Computed values

According to r2SCAN on r2SCAN+rVV10 geometries, a surface Al atom (bonded to 6 Ru and 2 Al, and to O of the adsorbate; level with the adsorbate-free surface's top heavy atom; one of 2 alike) beside reacted RuO4 (split into O2Ru (on Al and Ru) and 2 × O (on Al and Ru)) on bare RuAl(110) surface (adsorbate coverage of 1.00 per nm²) (remark: other products may be lower) has a Bader charge of Al (ground state) of 2.08 e, a Bader charge of Al (with the core hole, counting its charge) of 1.02 e and a range of the initial-state Al 2p3/2 shifts over the like atoms (highest less lowest) of 0.25 eV. According to r2SCAN on r2SCAN+rVV10 geometries, a surface Al atom (bonded to 3 N, and to Cl of the adsorbate; level with the adsorbate-free surface's top heavy atom) beside reacted MoO2Cl2 (split into ClMoO2 (on Al and N) and Cl (on Al)) on bare AlN(10-10) (coverage 1.08 per nm²) (remark: other products may be lower) has a Bader charge of Al (ground state) of 2.40 e and a Bader charge of Al (with the core hole, counting its charge) of 2.65 e. At the r2SCAN level, migration of the Al interstitial in MoP in P6̄m2, #187 shows a Bader charge of Al (in the lowest state) of 2.12 e, a magnetic moment of Al (in the lowest state) of 0.0 μB, a relaxation volume (in the lowest state) of 15.7 Å³, a shortest Al-P distance (in the lowest state) of 2.15 Å and a shortest Al-Mo distance (in the lowest state) of 2.51 Å. At the r2SCAN on r2SCAN+rVV10 geometries level, a surface Al atom (bonded to 3 O, and to O of the adsorbate; 0.3 Å above the adsorbate-free surface's top heavy atom) beside intact adsorbed CO2 on clean (0001) face of Al₂O₃ in the alpha phase (adsorbate coverage of 0.73 per nm²) shows a Bader charge of Al (ground state) of 2.48 e and a Bader charge of Al (with the core hole, counting its charge) of 2.94 e. At the r2SCAN on r2SCAN+rVV10 geometries level, an Al atom (bonded to O and 2 C, and to Si of the surface) of intact adsorbed AlMe2(OiPr) on bare Si(100), with buckled dimers (p(2×2)) (coverage 0.85 per nm²) (remark: at best metastable, as a reacted form is lower) shows a Bader charge of Al (ground state) of 2.24 e, a Bader charge of Al (with the core hole, counting its charge) of 1.89 e and an adsorbate's gain of Bader electrons with the core hole (which overstates the charge transfer) of 0.79. At the r2SCAN level, an Al atom (bonded to 3 O at 1.81 to 2.02 Å and 1 W at 2.69 Å; 2.6 Å into the amorphous Al2O3 from the electrode's outer plane) in a stack of pair of W(110) electrodes separated by amorphous Al₂O₃ (remark: one small model of the interface; the stack has a lower, rebuilt form) shows a Bader charge of Al (ground state) of 2.07 e and a gain of electrons on the atom with a core hole (in the bands within about 1 eV of the Fermi level) of 0.02. According to r2SCAN on r2SCAN+rVV10 geometries, an Al atom (bonded to O and 2 C, and to N of the surface) of intact adsorbed AlMe2(OiPr) on β-Si₃N₄(0001) (6.0 NH₂/nm², 6.0 NH/nm²) (adsorbate coverage of 0.67 per nm²) has a Bader charge of Al (ground state) of 2.36 e, a Bader charge of Al (with the core hole, counting its charge) of 2.56 e and an adsorbate's gain of Bader electrons with the core hole (which overstates the charge transfer) of 0.18. According to r2SCAN, Al migration by the vacancy mechanism in TiSi2 in Fddd (on Si's site, paired with a vacancy of Si, axes a < b < c) has a Bader charge of Al (in the lowest state) of 1.00 e, a magnetic moment of Al (in the lowest state) of 0.0 μB, a relaxation volume (in the lowest state) of 3.7 Å³, a shortest Al-Si distance (in the lowest state) of 2.55 Å and a shortest Al-Ti distance (in the lowest state) of 2.61 Å. According to r2SCAN on r2SCAN+rVV10 geometries, an Al atom (bonded to 2 O and 2 C; one of 2 alike) of gaseous isopropoxodimethylaluminium dimer ([AlMe2(OiPr)]2) (isolated, in vacuum) has a Bader charge of Al (ground state) of 2.35 e and a Bader charge of Al (with the core hole, counting its charge) of 2.56 e. At the r2SCAN level, an Al atom (bonded to 4 O at 1.73 to 1.79 Å; 5.0 Å into the amorphous Al2O3 from the electrode's outer plane) in a stack of amorphous Al₂O₃ layer between (001)-oriented TiN electrodes with an additional 5.2 oxygen atoms per square nanometre (remark: one small model of the interface; the stack has a lower, rebuilt form) shows a Bader charge of Al (ground state) of 2.58 e and a gain of electrons on the atom with a core hole (in the bands within about 1 eV of the Fermi level) of 0.00. According to r2SCAN, an Al atom (bonded to 4 O at 1.74 to 1.77 Å; 4.4 Å into the amorphous Al2O3 from the electrode's outer plane) in a stack of pair of Ru(0001) electrodes separated by amorphous Al₂O₃ (remark: one small model of the interface; the stack has a lower, rebuilt form) has a Bader charge of Al (ground state) of 2.58 e and a gain of electrons on the atom with a core hole (in the bands within about 1 eV of the Fermi level) of 0.00. According to r2SCAN+rVV10, one Al atom on a substrate-free 1T-TiS₂ single layer with an isolated S vacancy in the upper atomic plane of S (as adsorbed, bottom-side approach) has a Bader charge of Al of 1.72 e and a shortest Al-S distance of 2.27 Å. At the r2SCAN on r2SCAN+rVV10 geometries level, a surface Al atom (bonded to 9 Al, and to In of the adsorbate; 0.1 Å above the adsorbate-free surface's top heavy atom; one of 2 alike) beside reacted InMe3 (split into C2H6In (on Al) and CH3 (on Al)) on clean Al(111) (adsorbate coverage of 0.91 per nm²) (remark: other products may be lower) shows a Bader charge of Al (ground state) of 0.07 e, a Bader charge of Al (with the core hole, counting its charge) of -1.29 e and a range of the initial-state Al 2p3/2 shifts over the like atoms (highest less lowest) of 0.09 eV. According to r2SCAN, a single interstitial Al atom in a-SrTiO₃ (q = +3, cell-to-cell mean) (remark: a learned potential made the glass) has a Bader charge of Al (at the start of migration) of 2.56 e, a net spin moment (at the start of migration) of 0 μB, a distance from Al to its nearest atom (at the start of migration) of 1.78 Å and a strain energy of the glass (at the start of migration) of 5.92 eV. At the r2SCAN level, an Al atom (bonded to 6 O at 1.87 to 2.09 Å; bonded to the added O; 3.3 Å into the amorphous Al2O3 from the electrode's outer plane) at interstitial O (3.5 Å into the amorphous Al2O3 from the electrode's outer plane) in a stack of Mo(110)–amorphous Al₂O₃–Mo(110) junction with O added at an areal density of 6.2 nm⁻² (remark: one small model of the interface; the stack has a lower, rebuilt form; includes a wider rearrangement of the stack) shows a Bader charge of Al (ground state) of 2.60 e and a gain of electrons on the atom with a core hole (in the bands within about 1 eV of the Fermi level) of 0.01. At the r2SCAN level, Al at an interstitial site in Mo₂C in Pbcn, #60 shows a Bader charge of Al of 1.63 e, a magnetic moment of Al of 0.0 μB, a relaxation volume of 14.3 Å³, a shortest Al-C distance of 2.26 Å and a shortest Al-Mo distance of 2.37 Å. At the r2SCAN level, one excess Al atom in hydrogenated a-SiCN at 21 at.% H (q = 0, cell-to-cell mean) (remark: the glass is a bond-switching model; charge or spin leaves the guest in some cells) shows a Bader charge of Al (at the transition state of migration) of 1.73 e, a net spin moment (at the transition state of migration) of 1 μB, a distance from Al to its nearest atom (at the transition state of migration) of 1.86 Å and a strain energy of the glass (at the transition state of migration) of 4.72 eV. At the r2SCAN on r2SCAN+rVV10 geometries level, a surface Al atom (bonded to 6 Ni and 2 Al, and to Cl of the adsorbate; 0.2 Å above the adsorbate-free surface's top heavy atom; one of 2 alike) beside intact adsorbed MoO2Cl2 on bare NiAl(110) surface (adsorbate coverage of 1.08 per nm²) shows a Bader charge of Al (ground state) of 1.76 e and a Bader charge of Al (with the core hole, counting its charge) of 0.36 e. At the r2SCAN level, vacancy-mediated migration of Al in Rh in Fm3̄m, #225 (on the Rh sublattice, in a pair with one Rh vacancy) shows a Bader charge of Al (at the transition state) of 2.11 e, a magnetic moment of Al (at the transition state) of 0.0 μB, a relaxation volume (at the transition state) of -2.7 Å³ and a shortest Al-Rh distance (at the transition state) of 2.40 Å. At the r2SCAN on r2SCAN+rVV10 geometries level, an Al atom (bonded to 4 O of the surface) of the adsorbed product of the step O-H* + (O)2AlCl* → (O)3Al* + HCl (earlier: AlCl3 monomer binds at O-H and loses Cl as HCl, then the grafted group loses Cl as HCl to another O-H) on amorphous SiO2 with 4.1 OH per nm² (coverage 0.69 per nm²) (remark: one small patch, and a learned potential made the glass; the surface is metastable, as it has a lower form; the product may have lower forms) shows a Bader charge of Al (ground state) of 2.48 e, a Bader charge of Al (with the core hole, counting its charge) of 2.92 e and an adsorbate's gain of Bader electrons with the core hole (which overstates the charge transfer) of 0.56. At the r2SCAN level, an extra Al atom in borosilicate glass with four B to 15 Si (charge +1, mean over cells) (remark: the glass is a bond-switching model) shows a Bader charge of Al (at the start of migration) of 2.60 e, a net spin moment (at the start of migration) of 0 μB, a distance from Al to its nearest atom (at the start of migration) of 1.69 Å and a strain energy of the glass (at the start of migration) of 10.98 eV. According to r2SCAN+rVV10, 1T-SnS₂ monolayer, free-standing, with adjacent upper-face and lower-face S vacancies at minimum separation and one Al atom (at its adsorption site) has a Bader charge of Al of 2.15 e, a shortest Al-S distance of 2.18 Å and a shortest Al-Sn distance of 2.65 Å. According to r2SCAN+rVV10, one Al atom on free-standing pristine graphene, at 4% biaxial tension (where it lands) has a Bader charge of Al of 0.83 e and a shortest Al-C distance of 2.57 Å. At the r2SCAN on r2SCAN+rVV10 geometries level, an Al atom (bonded to 2 C, and to O and Ru of the surface) of intact adsorbed AlHMe2 on Ru(0001), with a quarter layer of O in hcp hollows (2×2) (coverage 0.99 per nm²) (remark: partly dissociated, with a bond stretched by over 18%; at best metastable, as a reacted form is lower) shows a Bader charge of Al (ground state) of 2.28 e, a Bader charge of Al (with the core hole, counting its charge) of 2.23 e and an adsorbate's gain of Bader electrons with the core hole (which overstates the charge transfer) of 0.66. According to r2SCAN, an added Al atom (bonded to 5 O at 1.80 to 1.98 Å; 3.3 Å into the monoclinic HfO2(010) from the electrode's outer plane) at Al on Hf's site (3.3 Å into the monoclinic HfO2(010) from the electrode's outer plane) in a stack of TiN(001)/m-HfO₂(010)/TiN(001) (+3.7 O/nm²) (remark: one small model of the interface) has a Bader charge of Al (ground state) of 2.59 e and a gain of electrons on the atom with a core hole (in the bands within about 1 eV of the Fermi level) of 0.00. According to r2SCAN, an Al atom (bonded to 5 O at 1.74 to 2.14 Å; 5.4 Å into the amorphous Al2O3 from the electrode's outer plane) in a stack of amorphous Al2O3 between TaN(001) electrodes with 4.8 more O per nm² (remark: one small model of the interface; the stack has a lower, rebuilt form) has a Bader charge of Al (ground state) of 2.59 e and a gain of electrons on the atom with a core hole (in the bands within about 1 eV of the Fermi level) of 0.07. At the r2SCAN on r2SCAN+rVV10 geometries level, an Al atom (bonded to 3 C, and to O of the surface) of intact adsorbed AlMe3 on bare MgO(100) surface (adsorbate coverage of 0.71 per nm²) shows a Bader charge of Al (ground state) of 2.32 e, a Bader charge of Al (with the core hole, counting its charge) of 2.42 e and an adsorbate's gain of Bader electrons with the core hole (which overstates the charge transfer) of 0.20. At the r2SCAN level, aluminum on a titanium site at a coherent twin boundary on (111) passing through the cation plane in TiN in Fm3̄m, #225 shows a Bader charge of Al (on the site nearest the fault plane) of 2.50 e, a distance from Al to its nearest atom (on the site nearest the fault plane) of 2.115 Å, a Bader charge of Al (far from the fault) of 2.54 e, a distance from Al to its nearest atom (far from the fault) of 2.04 Å and a relaxation volume (far from the fault) of -2.0 Å³. At the r2SCAN level, an extra Al atom in amorphous Ni50Zr50 (relaxed from the largest voids, mean over sites) (remark: a learned potential made the glass) shows a Bader charge of Al (at the easiest hop's saddle) of 0.49 e, a Bader volume of Al (at the easiest hop's saddle) of 14.0 Å³, a magnetic moment of Al (at the easiest hop's saddle) of 0.0 μB and a distance from Al to its nearest atom (at the easiest hop's saddle) of 2.38 Å. According to r2SCAN, Al_Cu at the unstable stacking fault along the 1/2[11̄0] slip path on (110) in Cu in Fm3̄m, #225 has a Bader charge of Al (on the site nearest the fault plane) of 1.71 e, a distance from Al to its nearest atom (on the site nearest the fault plane) of 2.349 Å, a Bader charge of Al (far from the fault) of 1.76 e, a distance from Al to its nearest atom (far from the fault) of 2.544 Å and a relaxation volume (far from the fault) of 2.5 Å³. According to r2SCAN, a substitutional Al dopant in Mo in Im3̄m, #229 has a Bader charge of Al of 1.04 e, a magnetic moment of Al of 0.0 μB, a relaxation volume of -1.5 Å³ and a shortest Al-Mo distance of 2.76 Å. According to r2SCAN, a single interstitial Al atom in a-WO₃ (for q = +3, averaged over cells with only the lowest-energy site of each counted) (remark: a learned potential made the glass) has a Bader charge of Al of 2.61 e and a net spin moment of 0 μB.